Computed values

crystal & space group & method & result \\
\hline
intermetallic HfTiRhIr & F$\bar{4}$3m & DFT-r2SCAN & DOS(E$_{F}$) (with SOC) 1.05 per eV per atom; cohesive energy with SOC 6.45 eV per atom \\
Cu$_{6}$F$_{11}$MgO & P1 & r2SCAN+U & E$_{hull}$ 81 meV/atom; D$_{calc}$ 4.79 g/cm3 \\
francium silver plutonium sulfide FrAgPuS$_{3}$ & Cmcm & r2SCAN+rVV10 & electron band mass 7.60 m₀ \\
intermetallic Ti$_{2}$Pt$_{2}$InAl & P$\bar{6}$m2 & DFT-r2SCAN & Ti 3d orbital occupancy per atom 2.8; band center ε_3d − E$_{F}$ of occupied Ti states -1.96 eV; Pt 5d orbital occupancy per atom 9.0; band center ε_5d − E$_{F}$ of occupied Pt states -3.99 eV; In 5s orbital occupancy per atom 1.2; band center ε_5s − E$_{F}$ of occupied In states -6.83 eV \\